Simulation summary

At the DFT (PBEsol) level, a Si dopant on a Pb site in beta-lead dioxide (space group P42/mnm) (on 1 of 8 sublattice sites) shows a substitution energy of -4.09 eV.